When the (110) SnNiNb surface (F-43m, cubic) (t_film = 6.3 Å) is calculated with r²SCAN, the work function is 4.58 eV.
We ran HSE06 on the (001) surface of Sc2Zr3C4 (C2/m) (14.1 Å film) and found that its work function is 2.47 eV.
When the (110) surface of Mg5AgIn4 (P4/mmm) (9.2 Å film) is calculated with HSE06, the work function is 3.98 eV.
When In(V) in a sheet of VZrHfS₆ (1 out of 4) is calculated with HSE06 (remark: doubtful: this k-mesh is coarse for a metal), the work function is 6.95 eV.
We ran r²SCAN on the (010) Y₅S₆ surface (C2/m, monoclinic) (t_film = 5.8 Å) and found that its work function is 2.76 eV.
We ran HSE06 on the (10-11) Mg₃Ca surface (P6₃/mmc, hexagonal) (t_film = 11.8 Å) and found that its work function is 3.46 eV.
We ran LDA on the (110) ZnCoRuTa surface (F-43m, cubic) (t_film = 16.9 Å) and found that its work function is 4.91 eV.
When the (100) NiCu₂AsS₄ surface (I-42m, tetragonal) (t_film = 5.2 Å) is calculated with HISS, the work function is 5.58 eV.
When the (10-10) Al₃AuLa₃Si₂ surface (P-62m, hexagonal) (t_film = 12.5 Å) is calculated with mBEEF, the work function is 2.53 eV.
We ran r²SCAN on the (100) Nb₂Hf₂CN₂ surface (Imm2, orthorhombic) (t_film = 11.0 Å) and found that its work function is 3.03 eV.
When the (010) AlZn₅Y₆ surface (Cmmm, orthorhombic) (t_film = 7.5 Å) is calculated with HSE06, the work function is 3.64 eV.
We ran r2SCAN+SOC on the (100) W₃Zr₃N₄ surface (C2, monoclinic) (t_film = 15.7 Å) and found that its work function is 3.32 eV.
We ran r2SCAN+SOC on the (110) AgPd₂Ca₃ surface (P4/mmm, tetragonal) (t_film = 7.5 Å) and found that its work function is 3.07 eV.
We ran r²SCAN on the (100) Pd₃Pt₄Fe₂ surface (C2/m, monoclinic) (t_film = 8.2 Å) and found that its work function is 4.67 eV.
When a slab model of the (101) surface of ZnCaBa₄ (roughly 8 angstroms thick, using the ordered phase's crystallographic axes, outermost barium atoms replaced by strontium) is calculated with r²SCAN, the work function is 2.45 eV.
We ran r2SCAN+rVV10 on the (110) Zn₄Ni₅Cr surface (P4/mmm, tetragonal) (t_film = 3.6 Å) and found that its work function is 4.62 eV.